Simulation summary

compound  space group  case  theory  remark  result  lab value
VRu2Si  Fm-3m  -  r2SCAN+SOC  not the ground state  net magnetic moment μ 0.25 μB/atom  -
LiCd2AlSe4  I-4  at 8 GPa  SevenNet-l3i5 (machine-learned potential)  -  volume per atom 22.9 Å³/atom  -
InAlN2  I-42d  -0.5% uniaxial strain along [001]  AM05  -  theoretical band gap E_g 1.42 eV  Al0.5In0.5N (alloy, wurtzite, P63mc): optical gap = 2.56 eV (film, sputtered on sapphire, degenerate n-type 10^20-10^21 cm-3, Burstein-Moss shifted)
CSi6Sn  P3m1  pressurized to 10 GPa  HSE06  -  volume per atom 17.4 Å³/atom  -
InGa5ScSb7  R3m  on the lattice of InGa5AlSb7  HSE06  -  theoretical minimum vertical band gap 0.773 eV  -
C2NiPr  Amm2  -  PBEsol+DMFT  4f levels left out  theoretical band gap E_g 0.00 eV  -
LiS3Ta  R3c  -  r²SCAN  -  softest optical mode frequency at q = 0 (negative if unstable) 62.66 cm⁻¹  -
FePt2Sb  I4/mmm  -  GGA-PBEsol  -  elastic stiffness c12 164.6 GPa; elastic stiffness c13 138.8 GPa; elastic stiffness c33 277.9 GPa; elastic stiffness c44 34.17 GPa; largest atomic spin magnetic moment 2.713 μ_B; ν_VRH 0.374  -
γ-TiCu  P4/nmm  -  HISS  -  theoretical band gap E_g 0.00 eV  -
CuNiRhZr  Pmmm  under uniaxial strain of +4.5% in the [001] direction  HSE06  -  average DOS within approximately ±0.2 eV of the Fermi level 0.147 states/eV per atom; strain energy 14.71 meV atom⁻¹; σ_uniaxial (tensile > 0) 7.101 GPa  -
Cd2SSe3Sn  Cm  -  GGA-PBEsol  -  m_e* 0.14 m_0  -
wurtzite-derived Mg2N3P  -  -  N12  without LO-TO splitting  ω_max(Γ) 1001 cm⁻¹  -